{"compound": "Lu on amorphous HfSiO4", "method": "r²SCAN with HSE06 band edges", "remark": "a learned potential made the glass; doubtful", "Schottky barrier to the valence band [eV]": 5.03}
{"compound": "AuZr gate electrode on HfSiO4", "method": "r²SCAN with HSE06 band edges", "remark": "a learned potential made the glass; doubtful", "Schottky barrier to the valence band [eV]": 4.76}
{"compound": "tetragonal VNi3 (112)/cubic PbSe (111) Schottky contact", "method": "r²SCAN+rVV10 with HSE06 band edges", "remark": "this method failed a lab check: a barrier's change between two metals on one substrate", "Schottky barrier to the valence band [eV]": 0.861}
{"compound": "W3Ni gate electrode on Al2O3", "method": "r²SCAN with HSE06 band edges", "remark": "a learned potential made the glass; doubtful", "Schottky barrier to the valence band [eV]": 4.21}
{"compound": "face-centered cubic Au (111)/cubic PbSe (111) Schottky contact", "method": "r²SCAN+rVV10 with HSE06 band edges", "remark": "this method failed a lab check: a barrier's change between two metals on one substrate", "Schottky barrier to the valence band [eV]": -0.00214}
{"compound": "ML PbI2 on a TaSe2 electrode", "method": "r²SCAN+rVV10 with HSE06 band edges", "remark": "this method failed a lab check: a barrier's change between two contacts, against spectra", "Schottky barrier to the valence band [eV]": 1.27}
{"compound": "Ti3Tc gate electrode on ZrO2", "method": "r²SCAN with HSE06 band edges", "remark": "a learned potential made the glass; doubtful", "Schottky barrier to the valence band [eV]": 4.08}
{"compound": "Ti3Be gate electrode on SiO2", "method": "r²SCAN with HSE06 band edges", "remark": "a learned potential made the glass; doubtful", "Schottky barrier to the valence band [eV]": 5.57}
{"compound": "Tc on amorphous HfSiO4", "method": "r²SCAN with HSE06 band edges", "remark": "a learned potential made the glass; doubtful", "Schottky barrier to the valence band [eV]": 4.52}
{"compound": "Co3Ti on amorphous Al2O3", "method": "r²SCAN with HSE06 band edges", "remark": "a learned potential made the glass; doubtful", "Schottky barrier to the valence band [eV]": 4.17}
{"compound": "Pb3Cr gate electrode on HfO2", "method": "r²SCAN with HSE06 band edges", "remark": "a learned potential made the glass; doubtful", "Schottky barrier to the valence band [eV]": 3.89}
{"compound": "Hf3Pb gate electrode on Al2O3", "method": "r²SCAN with HSE06 band edges", "remark": "a learned potential made the glass; doubtful", "Schottky barrier to the valence band [eV]": 4.53}
{"compound": "Lu gate electrode on ZrO2", "method": "r²SCAN with HSE06 band edges", "remark": "a learned potential made the glass; doubtful", "Schottky barrier to the valence band [eV]": 4.28}
{"compound": "Hf0.8Ho0.2O1.63N0.18/GaN interface", "method": "r²SCAN with hybrid band edges", "remark": "a learned potential made the glass; 4f levels left out", "valence band offset (barrier for holes) [eV]": 0.297}
{"compound": "LaTa gate electrode on Al2O3", "method": "r²SCAN with HSE06 band edges", "remark": "a learned potential made the glass; doubtful", "Schottky barrier to the valence band [eV]": 4.98}
{"compound": "Mn on amorphous HfO2", "method": "r²SCAN with HSE06 band edges", "remark": "a learned potential made the glass; doubtful", "Schottky barrier to the valence band [eV]": 3.83}
{"compound": "orthorhombic NiSi (111)/cubic PbSe (100) Schottky contact", "method": "r²SCAN+rVV10 with HSE06 band edges", "remark": "this method failed a lab check: a barrier's change between two metals on one substrate", "Schottky barrier to the valence band [eV]": 0.420}
{"compound": "amorphous P0.8In0.2O2.3 on GaN", "method": "r²SCAN with hybrid band edges", "remark": "a learned potential made the glass", "valence band offset (barrier for holes) [eV]": 1.37}
{"compound": "Rh3Au gate electrode on SiO2", "method": "r²SCAN with HSE06 band edges", "remark": "a learned potential made the glass; doubtful", "Schottky barrier to the valence band [eV]": 4.46}
{"compound": "Ca gate electrode on HfSiO4", "method": "r²SCAN with HSE06 band edges", "remark": "a learned potential made the glass; doubtful", "Schottky barrier to the valence band [eV]": 5.15}
{"compound": "amorphous Si3N4 on GaN", "method": "r²SCAN with hybrid band edges", "remark": "a learned potential made the glass", "valence band offset (barrier for holes) [eV]": -0.0870, "experimental value": "the interface of Si3N4 with GaN: valence band offset 0.5 eV (Si3N4's edge is the higher)"}
{"compound": "FeHf on amorphous SiO2", "method": "r²SCAN with HSE06 band edges", "remark": "a learned potential made the glass; doubtful", "Schottky barrier to the valence band [eV]": 5.63}
{"compound": "HfTiO4/4H-SiC interface", "method": "r²SCAN with hybrid band edges", "remark": "a learned potential made the glass", "valence band offset (barrier for holes) [eV]": 2.00}
{"compound": "Al0.6Si0.4N1.13/4H-SiC interface", "method": "r²SCAN with hybrid band edges", "remark": "a learned potential made the glass", "valence band offset (barrier for holes) [eV]": 0.207}